DFT results

W(110) with 0.9 I per nm² on its terrace, etch step *WI3 + *I → WI4(g) (the W is an adatom, and takes I from the terrace), 1.13 nm² cell by r2SCAN+rVV10 (remark: not checked against measurements; the initial surface has a lower form) => E(adsorbed product, lowest form found) − E(reactant state) 0.35 eV
decomposition of chemisorbed or physisorbed CH₃O to surface-bound CH₃ and O on Al/Rh-terminated RhAl(110) by r2SCAN+rVV10//rev-vdW-DF2 (remark: not checked against measurements) => ΔEr (each adsorbed species calculated separately) -0.45 eV
surface reaction SiH₃(a) → SiH₂(a) + H(a) on the Si termination of TiSi(210) (unit cell axes b < c < a) by optB88-vdW//rev-vdW-DF2 (remark: not checked against measurements) => ΔEr (each adsorbed species calculated separately) 0.09 eV
bare Si(100), with buckled dimers (p(2×2)), reaction BCl3 → BCl2* + Cl* (dissociative adsorption), calculated in a cell of 1.18 square nanometers by rev-vdW-DF2//r2SCAN+rVV10 (remark: not checked against measurements) => E_rxn of the product vs. separated reactants -1.97 eV, reaction energy (from the separated reactants to the product, at the best site found) -2.20 eV
the reaction BH2OC(CH3)(CHC(CH3)(O))* → acac* + BH2* on Ir(211), acac: acetylacetonate by rev-vdW-DF2 (remark: not checked against measurements; a bond is so stretched that an adsorbate may be little more than its pieces) => ΔEr (each adsorbed species calculated separately) -0.13 eV
the reaction CH3C(CH3)N* → CH3C(CH2)N* + H* on Si-terminated CoSi2(111) by RPBE//rev-vdW-DF2 (remark: not checked against measurements) => ΔEr (each adsorbed species calculated separately) 0.20 eV
forward step Al(N(CH₃)₃)* → Al* + N(CH₃)₃* on the mixed Al/Ir-terminated IrAl(110) surface by RPBE//rev-vdW-DF2 (remark: this method puts whole depositions too far uphill) => ΔEr (each adsorbed species calculated separately) 0.79 eV
H-transfer step from adsorbed CH₃N to the Mo(111) surface, CH₃N* → CH₂N* + H* by r2SCAN+rVV10//rev-vdW-DF2 (remark: not checked against measurements) => ΔEr (each adsorbed species calculated separately) -0.29 eV
the reaction CH3C(CH)OH* → CH2C(CH)OH* + H* on Pt(111) by rev-vdW-DF2 (remark: not checked against measurements) => ΔEr (each adsorbed species calculated separately) -0.01 eV
clean TiN(100) surface, reaction [C2H3O2]* + MoF6 → F* + [C2H3O2]MoF5* at a full inhibitor layer of acetic acid (bound by AcOH → C2H3O2* + ½ H2; 5.6 per nm²), cell footprint 1.78 nm² by rev-vdW-DF2//r2SCAN+rVV10 (remark: not checked against measurements) => ΔEr for forming the adsorbed products from the non-interacting reactants -1.14 eV
amorphous SiO2 with 4.1 Si-CH3 per nm², reaction BuSH → SBu* + H* (by S-H scission, opening one of the surface's Si-O bonds; BuSH = butanethiol), 1.45 nm² cell by r2SCAN+rVV10 (remark: not checked against measurements; may include the release of crowding strain; one patch of a glass that a learned potential made; the slab may have a lower form) => ΔEr for forming the adsorbed products from the non-interacting reactants -0.23 eV
amorphous HfO₂ with 6.7 OH per 100 Å² of surface, reaction O-H* + HfCp2Cl2 → O-Hf(C5H5)Cl2* + CpH (HfCp2Cl2 = dichlorobis(cyclopentadienyl)hafnium) at a full inhibitor layer of butanethiol (bound by BuSH + OH* → C4H9S* + H2O; 3.3 per nm²), cell footprint 1.19 nm² by rev-vdW-DF2//r2SCAN+rVV10 (remark: not checked against measurements; a surface atom is drawn up, over an unknown barrier; one patch of a glass that a learned potential made) => ΔEr for forming the adsorbed products from the non-interacting reactants 0.37 eV, energy of the separated products relative to the separated reactants 0.57 eV
the reaction SiHF2* → SiF2* + H* on Ru/Si-terminated CsCl-type RuSi(110) by r2SCAN+rVV10//rev-vdW-DF2 (remark: not checked against measurements) => ΔEr (each adsorbed species calculated separately) 0.24 eV
the reaction SiH2I* → SiH2* + I* on Co/Si-terminated CoSi(100) by optB88-vdW//rev-vdW-DF2 (remark: not checked against measurements) => ΔEr (each adsorbed species calculated separately) 0.18 eV
H-transfer step from adsorbed SiH₂Cl₂ to the Cu(111) surface, SiH₂Cl₂* → SiHCl₂* + H* by optB88-vdW//rev-vdW-DF2 (remark: not checked against measurements) => ΔEr (each adsorbed species calculated separately) -0.41 eV
the reaction CH2CHCH2* → CH2CCH2* + H* on Si-terminated MnP-type RhSi(011) (axes b < a < c) by r2SCAN+rVV10//rev-vdW-DF2 (remark: not checked against measurements) => ΔEr (each adsorbed species calculated separately) 0.38 eV
the reaction CHCHC* → CHCC* + H* on N-terminated ε-TaN(10-11) by RPBE//rev-vdW-DF2 (remark: not checked against measurements) => ΔEr (each adsorbed species calculated separately) -0.35 eV
SiCl₂F₂* dissociation to SiCl₂F* + F* on Si-terminated PtSi(011) (cell axes ordered b < a < c) by rev-vdW-DF2 (remark: not checked against measurements) => ΔEr (each adsorbed species calculated separately) -1.19 eV
dissociation step CHNH(a) → CH(a) + NH(a) on the Si-terminated C49-TiSi₂(021) slab (bulk cell with a < c < b) by rev-vdW-DF2 (remark: not checked against measurements) => ΔEr (each adsorbed species calculated separately) -1.24 eV
F-transfer step from adsorbed RuF₃ to the Ru(0001) surface, RuF₃* → RuF₂* + F* by rev-vdW-DF2 (remark: this method puts whole depositions too far uphill) => ΔEr (each adsorbed species calculated separately) 0.01 eV
Si₃N₄ (amorphous, surface NH₂: 4.3 nm⁻², surface NH: 4.3 nm⁻²), etch step (*N)2SiF2 + H2O(g) → (*N)SiF2(OH) + *NH (H2O breaking the Si-N back bond; once the site has reacted with 1 HF), Si site with initial bond lengths Si-F 1.59, 1.60 Å and Si-N 1.72, 1.73 Å, breaking the 1.72 Å bond, 1.16 nm² cell by HSE06-D3(BJ)//r2SCAN+rVV10 (remark: not checked against measurements; its edge-sharing tetrahedra may be unusually reactive; one patch of a glass that a learned potential made; one site of one small amorphous model; the surface is metastable, as it has a lower form) => product energy minus the sum of the isolated reactant energies -0.40 eV
reaction CH3C* → CH3* + C* on Sc/Si-terminated ScSi(010) (axes c < a < b) by optB88-vdW//rev-vdW-DF2 (remark: not checked against measurements; the program warned about an electronic state) => ΔEr (each adsorbed species calculated separately) 0.36 eV
amorphous SiOCN with 11% H (modelled as Si40O40N18C10H14), reaction Si-N + NH3 → Si-NH2 + H-N of one molecule with one Si-N bond, at one 1.8 Å bond picked for a low transition state, with the attacked Si bonded to 1 O, 2 N and 1 C, and the leaving N to 3 Si at angles of 111° and 131° to the bond by rev-vdW-DF2 on r2SCAN+rVV10 geometries (remark: the same calculation in r2SCAN+rVV10 missed its lab check on reaction energies; the glass is a bond-switching model) => energy of reaction from the separated gas molecule and glass, negative when energetically favored -0.40 eV
bare Co(0001) surface, reaction HfCl4 → HfCl3* + Cl* at a full inhibitor layer of butanethiol (bound by BuSH → C4H9S* + ½ H2; 6.1 per nm²), less one molecule per cell,, cell footprint 1.47 nm² by rev-vdW-DF2//r2SCAN+rVV10 (remark: not checked against measurements) => ΔEr for forming the adsorbed products from the non-interacting reactants -0.23 eV